Calculated properties

| Compound | Space group | Case | Functional | Remark | Result |
|---|---|---|---|---|---|
| antimony telluride | - | freestanding sheet | PBE+D3(BJ)+SOC | - | E_vac − E_CBM 4.4 eV |
| ZrSnSe2S2 | Cm | (1,1) superlattice | LDA (VWN) | - | calculated energy gap 0.0 eV |
| InBiPBr | - | sheet, two layers, parallel, Bi over Br | DFT (LDA) | - | calculated energy gap 0.0 eV |
| Sb2Se3 | - | sheet, two layers, parallel, Se over a deeper Se | PBE+D3(BJ) | - | ionization energy 5.2 eV |
| HfScV2Al4Sb4 | C222 | (1,1) superlattice | DFT-PBEsol | - | mean Hf–neighbor distance (10 nearest neighbors) 2.923 Å |
| CoPtPdNi | Pmmm | - | DFT-PBEsol | - | density of states within about 0.4 eV of the Fermi energy 1.416 states/eV per atom; spin polarization near EF -63.19 %; maximum atom-resolved spin moment 1.974 Bohr magnetons |
| magnesium chloride | - | freestanding sheet | PBE+D3(BJ) | - | a-axis length 3.625 Å; mean NN distance 2.508 Å; thickness d from the bottommost to the topmost atom 2.765 Å |
| YScAlInN4 | Cm | (1,1) superlattice | DFT (r2SCAN) | - | mean In–neighbor distance (6 nearest neighbors) 2.365 Å; mean Al–neighbor distance (6 nearest neighbors) 2.236 Å |
| TiTaNbC3 | P3m1 | - | revPBE | doubtful: it includes the strain energy of another functional's geometry | formation enthalpy -0.7 eV/atom |
| BaSrZr2O6 | Fm-3m | - | DFT (r2SCAN) | - | calculated energy gap 3.8 eV |
| silicon | - | freestanding sheet | hybrid DFT (HSE06) | - | calculated energy gap 0.0 eV |
| MnSSe | P2/m | - | DFT (r2SCAN) | doubtful: it includes the strain energy of another functional's geometry | formation enthalpy -0.7 eV/atom |
| ordered NbMo1.5W1.5 | R-3m | (1,1) superlattice | DFT (r2SCAN) | - | mass density 13.09 g/cm³; mean NN distance 2.763 Å; a-axis length 9.028 Å; cell parameter along the c axis 5.526 Å; mean Mo–neighbor distance (8 nearest neighbors) 2.764 Å; mean W–neighbor distance (8 nearest neighbors) 2.764 Å |
| K2PtSeS | Pmmm | (1,1) superlattice | DFT (LDA) | - | mean Se–neighbor distance (2 nearest neighbors) 2.442 Å |
| Cs2SnPbCl6 | P4/mmm | 2 + 2 superlattice | DFT-PBEsol | - | hole effective mass (harmonic mean over directions) 0.116 m0 |
| MoSSe | - | freestanding sheet, bilayer, 0° twist, Se atop Mo | hybrid DFT (HSE06) | doubtful | E_vac − E_CBM 4.9 eV |